{"compound": "triclinic C24H19NO5S", "space_group": "P1", "method": "r2SCAN+rVV10", "2p orbital population per N atom (occupied states)": 2.3, "N 2p-band center vs. VBM (occupied states) [eV]": -7.45, "3p orbital population per S atom (occupied states)": 3.7, "S 3p-band center vs. VBM (occupied states) [eV]": -3.34}
{"compound": "monoclinic Ga3 V7", "space_group": "C2/m", "method": "r2SCAN", "3d orbital population per V atom (occupied states)": 3.9, "centroid of the occupied V 3d PDOS (EF = 0) [eV]": -1.60, "4s orbital population per Ga atom (occupied states)": 1.2, "centroid of the occupied Ga 4s PDOS (EF = 0) [eV]": -7.13, "4p orbital population per Ga atom (occupied states)": 2.7, "centroid of the occupied Ga 4p PDOS (EF = 0) [eV]": -2.90}
{"compound": "monoclinic Er1 Se4 Sm1 Tl2", "space_group": "P2/m", "method": "r2SCAN+rVV10", "6s orbital population per Tl atom (occupied states)": 1.9, "Tl 6s-band center vs. VBM (occupied states) [eV]": -4.98, "6p orbital population per Tl atom (occupied states)": 0.9, "5d orbital population per Sm atom (occupied states)": 1.8, "5d orbital population per Er atom (occupied states)": 1.8, "4p orbital population per Se atom (occupied states)": 4.6}
{"compound": "triclinic In3 O7 W1", "space_group": "P1", "method": "r2SCAN+U", "2p orbital population per O atom (occupied states)": 4.9, "O 2p-band center vs. VBM (occupied states) [eV]": -3.68}
{"compound": "NaSrYBr6", "space_group": "P-31c", "method": "r2SCAN+rVV10", "4d orbital population per Y atom (occupied states)": 1.7, "4p orbital population per Br atom (occupied states)": 5.6, "Br 4p-band center vs. VBM (occupied states) [eV]": -1.28}
{"compound": "monoclinic As1 Sb1 Se2 Y4", "space_group": "P2/m", "method": "r2SCAN+rVV10", "4d orbital population per Y atom (occupied states)": 2.1, "5s orbital population per Sb atom (occupied states)": 1.5, "centroid of the occupied Sb 5s PDOS (EF = 0) [eV]": -10.03, "5p orbital population per Sb atom (occupied states)": 3.9, "centroid of the occupied Sb 5p PDOS (EF = 0) [eV]": -3.01, "4s orbital population per As atom (occupied states)": 1.5}
{"compound": "Y6Co2Sn", "space_group": "Immm", "method": "r2SCAN", "5p orbital population per Sn atom (occupied states)": 3.2, "centroid of the occupied Sn 5p PDOS (EF = 0) [eV]": -2.29}
{"compound": "orthorhombic Ge1 Pd5 Sc6", "space_group": "Immm", "method": "r2SCAN", "3d orbital population per Sc atom (occupied states)": 1.7, "centroid of the occupied Sc 3d PDOS (EF = 0) [eV]": -2.40, "4d orbital population per Pd atom (occupied states)": 9.3, "centroid of the occupied Pd 4d PDOS (EF = 0) [eV]": -3.63, "4s orbital population per Ge atom (occupied states)": 1.5, "centroid of the occupied Ge 4s PDOS (EF = 0) [eV]": -8.84}
{"compound": "LaRh3SiB", "space_group": "Cmcm", "method": "r2SCAN", "3p orbital population per Si atom (occupied states)": 2.6, "centroid of the occupied Si 3p PDOS (EF = 0) [eV]": -3.76, "2p orbital population per B atom (occupied states)": 2.3, "centroid of the occupied B 2p PDOS (EF = 0) [eV]": -4.58}
{"compound": "FeNb4Te4", "space_group": "Pbam", "method": "r2SCAN+rVV10", "3d orbital population per Fe atom (occupied states)": 6.7, "centroid of the occupied Fe 3d PDOS (EF = 0) [eV]": -2.76, "4d orbital population per Nb atom (occupied states)": 4.3, "centroid of the occupied Nb 4d PDOS (EF = 0) [eV]": -2.47, "5s orbital population per Te atom (occupied states)": 1.8, "centroid of the occupied Te 5s PDOS (EF = 0) [eV]": -11.38}
{"compound": "trigonal O8 Rb3 V2 Yb1", "space_group": "P-3m1", "method": "r2SCAN", "4p orbital population per Rb atom (occupied states)": 5.9, "Rb 4p-band center vs. VBM (occupied states) [eV]": -9.01, "5d orbital population per Yb atom (occupied states)": 1.2, "Yb 5d-band center vs. VBM (occupied states) [eV]": -2.82, "4f orbital population per Yb atom (occupied states)": 13, "Yb 4f-band center vs. VBM (occupied states) [eV]": -1.22}
{"compound": "triclinic C16H13BrO2S", "space_group": "P-1", "method": "r2SCAN+rVV10", "3p orbital population per S atom (occupied states)": 2.8, "S 3p-band center vs. VBM (occupied states) [eV]": -5.27, "4p orbital population per Br atom (occupied states)": 5.0, "Br 4p-band center vs. VBM (occupied states) [eV]": -2.71}
{"compound": "triclinic Cl8 Ge2 In1 Na1", "space_group": "P-1", "method": "r2SCAN+rVV10", "5s orbital population per In atom (occupied states)": 0.8, "In 5s-band center vs. VBM (occupied states) [eV]": -6.77, "5p orbital population per In atom (occupied states)": 1.4, "4s orbital population per Ge atom (occupied states)": 1.9, "Ge 4s-band center vs. VBM (occupied states) [eV]": -5.21, "4p orbital population per Ge atom (occupied states)": 1.6}
{"compound": "Cu4O(AsO4)2", "space_group": "P-1", "method": "r2SCAN+U", "2p orbital population per O atom (occupied states)": 5.1, "O 2p-band center vs. VBM (occupied states) [eV]": -2.99}
{"compound": "orthorhombic As1 Co1 Te1", "space_group": "Pbca", "method": "r2SCAN", "3d orbital population per Co atom (occupied states)": 7.9, "Co 3d-band center vs. VBM (occupied states) [eV]": -1.88, "4s orbital population per As atom (occupied states)": 1.7, "As 4s-band center vs. VBM (occupied states) [eV]": -11.12, "4p orbital population per As atom (occupied states)": 3.5, "As 4p-band center vs. VBM (occupied states) [eV]": -3.60}
{"compound": "LaAcN2", "space_group": "R-3m", "method": "r2SCAN", "5f orbital population per Ac atom (occupied states)": 0.4, "Ac 5f-band center vs. VBM (occupied states) [eV]": -2.40, "2p orbital population per N atom (occupied states)": 4.0, "N 2p-band center vs. VBM (occupied states) [eV]": -1.38}
{"compound": "tetragonal Co5 Mn1", "space_group": "P4/mmm", "method": "r2SCAN", "3d orbital population per Mn atom (occupied states)": 5.8, "centroid of the occupied Mn 3d PDOS (EF = 0) [eV]": -2.27, "3d orbital population per Co atom (occupied states)": 7.7, "centroid of the occupied Co 3d PDOS (EF = 0) [eV]": -3.09}
{"compound": "PtZn2Ga8", "space_group": "C2/m", "method": "r2SCAN", "5d orbital population per Pt atom (occupied states)": 9.0, "centroid of the occupied Pt 5d PDOS (EF = 0) [eV]": -4.17, "3d orbital population per Zn atom (occupied states)": 9.9, "centroid of the occupied Zn 3d PDOS (EF = 0) [eV]": -7.89, "4s orbital population per Ga atom (occupied states)": 1.2, "centroid of the occupied Ga 4s PDOS (EF = 0) [eV]": -6.19}
{"compound": "La3Pd2Al9", "space_group": "Immm", "method": "r2SCAN", "5d orbital population per La atom (occupied states)": 2.4, "centroid of the occupied La 5d PDOS (EF = 0) [eV]": -2.24, "4f orbital population per La atom (occupied states)": 0.1, "centroid of the occupied La 4f PDOS (EF = 0) [eV]": -1.71, "4d orbital population per Pd atom (occupied states)": 9.3, "centroid of the occupied Pd 4d PDOS (EF = 0) [eV]": -3.69}
{"compound": "C16H14IN3O2", "space_group": "P1", "method": "r2SCAN+rVV10", "2p orbital population per C atom (occupied states)": 2.8, "C 2p-band center vs. VBM (occupied states) [eV]": -5.38, "1s orbital population per H atom (occupied states)": 0.7, "H 1s-band center vs. VBM (occupied states) [eV]": -6.04, "2p orbital population per O atom (occupied states)": 4.1, "O 2p-band center vs. VBM (occupied states) [eV]": -4.97}
{"compound": "monoclinic Mn2 Sb1 Se6 Tl2", "space_group": "C2/m", "method": "r2SCAN+rVV10", "6s orbital population per Tl atom (occupied states)": 1.8, "centroid of the occupied Tl 6s PDOS (EF = 0) [eV]": -5.04, "6p orbital population per Tl atom (occupied states)": 1.1, "3d orbital population per Mn atom (occupied states)": 5.3, "centroid of the occupied Mn 3d PDOS (EF = 0) [eV]": -3.42, "5s orbital population per Sb atom (occupied states)": 1.8}
{"compound": "monoclinic C16H8F4I2N2S", "space_group": "C2/c", "method": "r2SCAN+rVV10", "2p orbital population per C atom (occupied states)": 2.6, "C 2p-band center vs. VBM (occupied states) [eV]": -5.49, "1s orbital population per H atom (occupied states)": 0.7, "H 1s-band center vs. VBM (occupied states) [eV]": -6.38, "2p orbital population per N atom (occupied states)": 3.6, "N 2p-band center vs. VBM (occupied states) [eV]": -4.19}
{"compound": "hexagonal Ge2 In3 Ir1 Sc3", "space_group": "P-62m", "method": "r2SCAN", "5p orbital population per In atom (occupied states)": 2.3, "centroid of the occupied In 5p PDOS (EF = 0) [eV]": -4.13, "4s orbital population per Ge atom (occupied states)": 1.3, "centroid of the occupied Ge 4s PDOS (EF = 0) [eV]": -9.37, "4p orbital population per Ge atom (occupied states)": 3.2, "centroid of the occupied Ge 4p PDOS (EF = 0) [eV]": -3.39}
{"compound": "triclinic NiAu2(CN)8·8H2O", "space_group": "P-1", "method": "r2SCAN+rVV10", "2p orbital population per O atom (occupied states)": 5.0, "O 2p-band center vs. VBM (occupied states) [eV]": -4.25, "2p orbital population per N atom (occupied states)": 3.6, "N 2p-band center vs. VBM (occupied states) [eV]": -3.46, "1s orbital population per H atom (occupied states)": 0.4, "H 1s-band center vs. VBM (occupied states) [eV]": -7.32}